First-principles data

Formula	Space group	Theory	Remark	Formation energy per atom [eV atom⁻¹]
ordered Si0.75Ge0.25O2	C2	MACE-MPA-0 (machine-learned potential)	-	-2.68
Ca2PI	R-3m	DFT-r2SCAN	-	-1.69
Al8As7P	P3m1	PBE+D3(BJ)	doubtful: it includes the strain energy of another functional's geometry	-0.43
ordered Zr0.5Ti0.5C	R-3m	DFT (LDA)	doubtful: it includes the strain energy of another functional's geometry	-0.93